Task: estimate the r²SCAN+rVV10 result for free-standing porous graphene (ten atoms of two edge-sharing hexagons removed, all 8 rim atoms singly H-terminated) with one H2 molecule on it (at the maximum of the minimum-energy path through the sheet) (remark: within the noise).
Answer: imaginary wavenumber along the path with the sheet held still 93 cm-1